Computed values

crystal & symmetry & case & method & remark & formation enthalpy [eV] \\
\hline
Ba3Cu3Si2 & R-3m & neutral Ba vacancy (14-fold site), 32-atom cell, from the pure elements & PET-MAD-S 1.6 (machine-learned potential) & - & 0.89 \\
Ba4Sr5Ir & I4/mmm & neutral Ba vacancy, 30-site supercell, all Δμ = 0 relative to the elemental phases & r2SCAN meta-GGA & - & 1.02 \\
Zr3Te2 & I4/mmm & neutral Te vacancy, 25-atom cell, Zr-rich & r²SCAN+D3(BJ) & - & 1.49 \\
ordered Mg0.75Zn0.25O & C2/c & neutral antisite Zn on the Mg sublattice (site 2 of 2), 32-site supercell, all Δμ = 0 relative to the elemental phases & MACE-MPA-0+D3(BJ) (machine-learned potential) & - & 2.99 \\
Sc3ZrO & Pm-3m & neutral native Sc interstitial, 35-site supercell, all Δμ = 0 relative to the elemental phases & WC & doubtful: it includes the strain energy of another functional's geometry & 3.15 \\
Sb2SeTe2 & P-1 & neutral Sb interstitial, 30-atom cell, from the pure elements & r²SCAN+D3(BJ) & doubtful: it includes the strain energy of another functional's geometry & 1.75 \\
ordered In0.5GaAl0.5O3 & R-3 & neutral native Al interstitial, 40-site supercell, all Δμ = 0 relative to the elemental phases & TM & doubtful: it includes the strain energy of another functional's geometry & 0.87 \\
YNiZn11 & P-1 & neutral antisite Ni on the Zn sublattice (next to 10 Zn), 26-site supercell, all Δμ = 0 relative to the elemental phases & SevenNet-l3i5 (machine-learned potential) & - & -0.71 \\
Ag7Sn & Fm-3m & neutral C interstitial, 32-atom cell, Ag-rich & MS-PBEl & doubtful: it includes the strain energy of another functional's geometry & 4.00 \\
TiWPt2Si4 & P4/mmm & neutral antisite Ti on the Pt sublattice (next to 2 Pt, 8 Si and 4 W), 32-site supercell, all Δμ = 0 relative to the elemental phases & r²SCAN-L & doubtful: it includes the strain energy of another functional's geometry & 0.67 \\
Sc4Rh2PdZn & R-3m & neutral Zn vacancy, 32-atom cell, from the pure elements & r²SCAN+SOC & doubtful: it includes the strain energy of another functional's geometry & 0.77 \\
CaPt4Ge2 & P42/mnm & neutral H at an interstitial site, 28-site supercell, all Δμ = 0 relative to the elemental phases & rev-vdW-DF2 & doubtful: it includes the strain energy of another functional's geometry & 0.55 \\
Y3Rh2AuZn3 & P31m & neutral Rh vacancy, 27-site supercell, all Δμ = 0 relative to the elemental phases & DFT-LDA & doubtful: it includes the strain energy of another functional's geometry & 2.01 \\
WMo2S6 & Cm & neutral antisite S on the Mo sublattice, 36-site supercell, all Δμ = 0 relative to the elemental phases & rev-vdW-DF2 & doubtful: it includes the strain energy of another functional's geometry & 5.95 \\
CrMnSb2O8 & Cmmm & neutral antisite Mn on the Sb sublattice, 24-site supercell, all Δμ = 0 relative to the elemental phases & TM & not the ground state; doubtful: it includes the strain energy of another functional's geometry & -0.47 \\
Hf2ZrNbN4 & Pmm2 & neutral antisite Nb on the Zr sublattice, 32-site supercell, all Δμ = 0 relative to the elemental phases & r2SCAN meta-GGA & - & 1.47 \\
Y2AuCu4Ga3 & P-4m2 & neutral Cu vacancy (site 1 of 3), 30-site supercell, all Δμ = 0 relative to the elemental phases & DFT (PBEsol) & - & 0.78 \\
K2SiH6 & Fm-3m & neutral Si vacancy, 36-site supercell, all Δμ = 0 relative to the elemental phases & r2SCAN meta-GGA & - & 2.01 \\
YPdAs & P31m & neutral As vacancy (next to 3 Pd and 6 Y), 27-site supercell, all Δμ = 0 relative to the elemental phases & r2SCAN meta-GGA & - & 4.41 \\
TaNb2SiC4 & P3m1 & neutral antisite Ta on the Si sublattice, 32-site supercell, all Δμ = 0 relative to the elemental phases & HSE06 hybrid DFT & doubtful: it includes the strain energy of another functional's geometry & -0.54 \\
CeFeSi & P4/nmm & neutral antisite Ce on the Fe sublattice, 24-site supercell, all Δμ = 0 relative to the elemental phases & PET-OMat-S (machine-learned potential) & - & 3.23 \\
CaNi4Sb2 & P42/mnm & neutral Ni vacancy, 28-site supercell, all Δμ = 0 relative to the elemental phases & HSE06 hybrid DFT & doubtful: it includes the strain energy of another functional's geometry & 0.85 \\
Ba5SbP2 & Fmmm & neutral Ba vacancy (4-fold site), 32-atom cell, from the pure elements & DFT (PBEsol) & - & 0.91 \\
K8Na3Tl13 & R-3m & neutral antisite Na on the Tl sublattice (next to 4 K, 2 Na and 6 Tl), 24-site supercell, all Δμ = 0 relative to the elemental phases & DFT (PBEsol) & - & 0.50 \\